Computed values

We ran r2SCAN+rVV10 on the band of the symmetric C-H stretch of CH3 bonded to Si (one mode per cell) at the reacting site before the step SiH2CH3* → SiH* + CH4(g) (at two bonded surface atoms (Si-SiH2CH3 and Si-H)) on Si(110) covered with hydrogen except at the reacting site (1.3 nm² cell) and found that its mean length of the stretching bonds is 1.093 Å and its Cartesian force constant between the bond's two atoms (along the bond) is 30.4 eV/Å². We ran rev-vdW-DF2 on the reaction TiI* → Ti* + I* on Si-terminated C49-TiSi2(021) (axes a < c < b) (remark: this method puts whole depositions too far uphill) and found that its reaction energy (each species adsorbed separately) is 0.50 eV.